DFT results

Within r2SCAN meta-GGA, Sn2GeSiP4 (space group I-4) is found to have a volume of 22 Å^3/atom. C10H5Cl2NO2 (space group P-1) was studied in DFT-LDA, where its calculated electronic band gap equals 2.8 eV. Ga5Sb3N5As3 (space group Pm) (at the lattice parameters of Ga5Al3N5As3) was studied in DFT (PBEsol), where its mean density of states in a window of roughly ±0.4 eV centred on EF equals 0.268 states/eV per atom. Experiment gives TiO2 (P42/mnm) a highest zone-centre phonon of 826 cm⁻¹ (rutile, B2g, highest Raman-active mode). rutile TiO2 (space group P42/mnm) was studied in DFT (PBEsol) (remark: without LO-TO splitting), where its highest-frequency Γ mode without LO–TO splitting equals 794 cm-1. Within r2SCAN+rVV10, PbFe4As10O22 (space group P-1) (+0.5% biaxial strain in the (001) plane) (remark: not the ground state) is found to have a distance from lead to the furthest atom in its first coordination sphere of 2.905 Å. hematophanite (Pb4Fe3O8Cl) (6 GPa) was studied in mBEEF, where its calculated electronic band gap equals 0.0 eV. Within MACE-MPA-0 (machine-learned potential), MnRuBi3 (space group Cmmm) is found to have a ΔHf of 0.0 eV atom⁻¹. Within DFT (PBEsol), Sb2Te3 (space group R-3c) (-1% uniaxial deformation along [1-100]) is found to have an energy relative to the unstrained structure of -1.286 meV atom⁻¹ and a uniaxial stress σ (positive in tension) of 0.307 GPa.